DFT results

We ran HSE on Y substituting for Sr in orthorhombic perovskite SrHfO<sub>3</sub> (space group Pnma) (1 in every 8 substituted) (remark: doubtful: it includes the strain energy of another functional's geometry) and found that its substitution energy E<sub>sub</sub> is 1.63 eV. We ran r²SCAN on Fe substituting for Co (site 2 of 4) in TaNbW2Co8 (space group P3m1) (1 in 24) (remark: doubtful: the cells may be in different spin or electronic states, so their differences needn't come from the stated change) and found that its substitution energy E<sub>sub</sub> is -3.90 eV. When Co substituting for Ni in MgTiNi<sub>4</sub> (space group F-43m) (1 in every 16 substituted) is calculated with PET-OMat-S (machine-learned potential), the substitution energy E<sub>sub</sub> is 0.28 eV. We ran MACE-MPA-0 (machine-learned potential) on Se substituting for O (next to 2 Sb and 1 Sc) in ScSbO<sub>4</sub> (space group C2/c) (1 in every 16 substituted) and found that its substitution energy E<sub>sub</sub> is 4.67 eV. We ran GGA-PBEsol on Ba substituting for Rb in RbKAuSb (space group P2<sub>1</sub>/m) (1 in every 8 substituted) and found that its substitution energy E<sub>sub</sub> is -0.19 eV. When Lu substituting for Ba (8-fold site) in Ba<sub>3</sub>In<sub>2</sub>O<sub>6</sub> (space group I4/mmm) (1 in every 9 substituted) is calculated with HSE (remark: doubtful: it includes the strain energy of another functional's geometry), the substitution energy E<sub>sub</sub> is -1.01 eV. When Si substituting for Sb in Ti<sub>3</sub>Sb (space group I4/mmm) (1 in every 9 substituted) is calculated with r²SCAN, the substitution energy E<sub>sub</sub> is -0.16 eV. We ran N12 on Ag substituting for Ti in MoSi2-type Ti<sub>2</sub>Pd (1 in every 18 substituted) (remark: doubtful: it includes the strain energy of another functional's geometry) and found that its substitution energy E<sub>sub</sub> is 1.11 eV. When Pb substituting for Ta in Ta<sub>2</sub>NbN<sub>3</sub> (space group P6<sub>3</sub>/mmc) (1 in every 16 substituted) is calculated with SevenNet-l3i5 (machine-learned potential), the substitution energy E<sub>sub</sub> is 5.19 eV. We ran r2SCAN+rVV10 on P substituting for O in delafossite YCuO<sub>2</sub> (space group R-3m) (1 in every 26 substituted) and found that its substitution energy E<sub>sub</sub> is 6.13 eV. When Se substituting for O (4-fold site) in hexagonal La<sub>2</sub>O<sub>3</sub> (1 in every 27 substituted) is calculated with r²SCAN (remark: doubtful), the substitution energy E<sub>sub</sub> is 4.83 eV. We ran PET-MAD-S 1.6 (machine-learned potential) on In substituting for Ge in Sr<sub>2</sub>Ir<sub>2</sub>GaGe (space group P4mm) (1 in every 4 substituted) and found that its substitution energy E<sub>sub</sub> is 0.93 eV. When Al substituting for Si in Pt<sub>5</sub>AgSi (space group P4/mmm) (1 in every 4 substituted) is calculated with r²SCAN, the substitution energy E<sub>sub</sub> is 0.25 eV. When Mg substituting for Pt in fluorite-type PtAl2 (space group Fm-3m) (1 in 8) is calculated with SOGGA (remark: doubtful: it includes the strain energy of another functional's geometry), the substitution energy E<sub>sub</sub> is 3.81 eV. When Ag substituting for Mg in MgSc<sub>2</sub>SnO<sub>6</sub> (space group R3) (1 in every 4 substituted) is calculated with MS1 (remark: doubtful: it includes the strain energy of another functional's geometry), the substitution energy E<sub>sub</sub> is 6.67 eV. When Se substituting for S (next to 2 Ta and 1 W) in Ta<sub>3</sub>WS<sub>6</sub>Te<sub>2</sub> (space group P1) (1 in every 24 substituted) is calculated with rVV10, the substitution energy E<sub>sub</sub> is 0.60 eV. We ran r2SCAN+rVV10 on Ge substituting for Ga (4-fold site) in SrFeGa<sub>4</sub> (space group Pmma) (1 in every 16 substituted) (remark: doubtful: it includes the strain energy of another functional's geometry) and found that its substitution energy E<sub>sub</sub> is 0.24 eV. When Co substituting for Ni (12-fold site) in Ni5InP (space group P4/mmm) (1 in 20) is calculated with r2SCAN+rVV10, the substitution energy E<sub>sub</sub> is 0.91 eV. When Sb substituting for Se (site 1 of 4) in Zn<sub>3</sub>SSe<sub>2</sub> (space group Cm) (1 in every 12 substituted) is calculated with r2SCAN+D3(BJ)-ATM, the substitution energy E<sub>sub</sub> is 2.94 eV. When Al substituting for In (site 1 of 3) in ScIn<sub>3</sub>GaN<sub>5</sub> (space group R3m) (1 in every 9 substituted) is calculated with r²SCAN, the substitution energy E<sub>sub</sub> is -2.95 eV. When Ir substituting for Pd in Ba4PdP2 (space group I-42d) (1 in 4) is calculated with r2SCAN+rVV10 (remark: doubtful), the substitution energy E<sub>sub</sub> is 1.92 eV. When Cd substituting for Sn in ZnSnSb2 (space group I-42d) (1 in 8) is calculated with r²SCAN, the substitution energy E<sub>sub</sub> is 0.57 eV. When Sr substituting for Mg (4-fold site) in Mg<sub>3</sub>BN<sub>3</sub> (space group P4/mmm) (1 in every 12 substituted) is calculated with MACE-MPA-0 (machine-learned potential), the substitution energy E<sub>sub</sub> is 1.43 eV. We ran MS-B86bl on Cd substituting for Sn in Ca<sub>2</sub>SnO<sub>4</sub> (space group Pbam) (1 in every 4 substituted) (remark: doubtful: it includes the strain energy of another functional's geometry) and found that its substitution energy E<sub>sub</sub> is 4.95 eV.